crystal & case & functional & remark & quadrupole coupling C_Q of ¹⁷O [MHz] \\
\hline
amorphous InGaZnO4 (cooled at 270 K/ps) & O atom (bonded to 2 Ga and 1 Zn at 1.83 to 2.00 Å), defect-free, quenched sample 7 & HSE06 on r2SCAN geometries & such values missed their lab check; a learned potential made the glass & 5.84 \\